DFT results

We ran r²SCAN on Sb migration by the vacancy mechanism in Cu (Fm-3m) (on Cu's site, paired with a vacancy of Cu) and found that its Bader charge of Sb (at the transition state) is 0.12 e, its magnetic moment of Sb (at the transition state) is 0 μB, its relaxation volume (at the transition state) is 8.9 Å³ and its shortest Sb-Cu distance (at the transition state) is 2.56 Å.